Calculated properties

Formula & Space group & Method & Remark & Result \\
\hline
Co2 Cr1 & Fmmm & DFT-r2SCAN & - & formation energy 0.37 eV/atom \\
Ba1 Ca1 Cd2 Zn2 & P-3m1 & DFT-PBEsol & without LO-TO splitting & highest zone-center phonon 181 cm-1 \\